| compound | space group | method | result |
|---|---|---|---|
| CsRb<sub>2</sub>Ga<sub>3</sub>F<sub>12</sub> | No. 166 | r2SCAN meta-GGA | electron density of states mass 0.55 m_e; effective density of conduction states at 300 K 1e+19 per cm³; distance to the next conduction band 3.00 eV; hole mass 12 m_e; hole density of states mass 21 m_e; effective density of valence states at 300 K 2.3e+21 per cm³ |
| Sr<sub>2</sub>EuFeO<sub>5</sub> | No. 69 | r2SCAN+U | electron density of states mass 12 m_e; effective density of conduction states at 300 K 1e+21 per cm³; distance to the next conduction band of its spin 0.08 eV; hole mass 2.8 m_e; hole density of states mass 2.3 m_e; effective density of valence states at 300 K 8.9e+19 per cm³ |
| Ti<sub>3</sub>O<sub>3</sub>N<sub>2</sub> | No. 8 | r2SCAN meta-GGA | electron density of states mass 1.6 m_e; effective density of conduction states at 300 K 5.3e+19 per cm³; distance to the next conduction band 0.31 eV; hole mass 2.0 m_e; hole density of states mass 3.2 m_e; effective density of valence states at 300 K 1.4e+20 per cm³ |
| vacancy-ordered double perovskite Cs<sub>2</sub>RuBr<sub>6</sub> | - | r2SCAN+rVV10 | electron density of states mass 4.2 m_e; effective density of conduction states at 300 K 2.2e+20 per cm³; distance to the next conduction band of its spin 0.02 eV; hole mass 4.8 m_e; hole density of states mass 4.8 m_e; effective density of valence states at 300 K 2.6e+20 per cm³ |
| C11H15NO3 | P-1 | r2SCAN+rVV10 | electron density of states mass 3.9 m_e; effective density of conduction states at 300 K 1.9e+20 per cm³; distance to the next conduction band 0.25 eV; hole mass 3.9 m_e; hole density of states mass 5.3 m_e; effective density of valence states at 300 K 3.1e+20 per cm³ |
| KAuUSe<sub>3</sub> | No. 63 | r2SCAN+rVV10 | electron density of states mass 4.9 m_e; effective density of conduction states at 300 K 2.7e+20 per cm³; distance to the next conduction band of its spin 0.04 eV; distance to the conduction bottom of the other spin 0.93 eV; hole mass 3.5 m_e; hole density of states mass 3.0 m_e |
| Sc<sub>3</sub>GaS<sub>6</sub> | No. 36 | r2SCAN meta-GGA | electron density of states mass 2.6 m_e; effective density of conduction states at 300 K 1.1e+20 per cm³; distance to the next conduction band 0.00 eV; hole mass 0.72 m_e; hole density of states mass 1.3 m_e; effective density of valence states at 300 K 3.7e+19 per cm³ |
| NaCeIn<sub>2</sub>Cl<sub>6</sub> | No. 12 | r2SCAN+U | electron density of states mass 22 m_e; effective density of conduction states at 300 K 2.6e+21 per cm³; distance to the next conduction band of its spin 0.00 eV; distance to the conduction bottom of the other spin 0.36 eV; hole density of states mass 20 m_e; effective density of valence states at 300 K 2.2e+21 per cm³ |
| FeTe<sub>2</sub>O<sub>5</sub>Br | No. 14 | r2SCAN+U+rVV10 | electron density of states mass 13 m_e; effective density of conduction states at 300 K 1.2e+21 per cm³; distance to the next conduction band of its spin 0.00 eV; hole mass 2.4 m_e; hole density of states mass 5.2 m_e; effective density of valence states at 300 K 2.9e+20 per cm³ |
| Rb2VTe3 | P-1 | r2SCAN+rVV10 | electron density of states mass 5.1 m_e; effective density of conduction states at 300 K 2.9e+20 per cm³; distance to the next conduction band of its spin 0.23 eV; hole mass 6.9 m_e; hole density of states mass 5.8 m_e; effective density of valence states at 300 K 3.5e+20 per cm³ |
| ZnB12H12 | P-1 | r2SCAN+rVV10 | electron density of states mass 4.0 m_e; effective density of conduction states at 300 K 2e+20 per cm³; distance to the next conduction band 0.00 eV; hole mass 6.0 m_e; hole density of states mass 11 m_e; effective density of valence states at 300 K 9.2e+20 per cm³ |
| AgCuHgGeS<sub>4</sub> | No. 82 | r2SCAN meta-GGA | electron density of states mass 0.086 m_e; effective density of conduction states at 300 K 6.4e+17 per cm³; distance to the next conduction band 2.19 eV; hole mass 0.87 m_e; hole density of states mass 1.7 m_e; effective density of valence states at 300 K 5.5e+19 per cm³ |